DFT results

Task: estimate the r2SCAN meta-GGA result for an O atom (bonded to 4 Zn; 3.75 Å from the defect) at an O vacancy holding two H (charge 0; as two H on metals; the missing O was bonded to 1 In, 1 Ga and 2 Zn; nearest metals Ga at 1.9 Å, Zn at 2.1 Å, Zn at 3.1 Å, In at 3.3 Å and In at 3.4 Å) in InGaZnO$_{4}$ (amorphous, quench rate = 270 K/ps) (remark: not checked against measurements; a learned potential made the glass; includes a lasting rearrangement of the glass; with the core hole its sign may differ).
Answer: initial-state O 1s binding-energy shift (relative to its element's mean in the defect-free film) -0.04 eV and initial-state O 1s binding-energy shift (relative to the same atom without the defect) -0.48 eV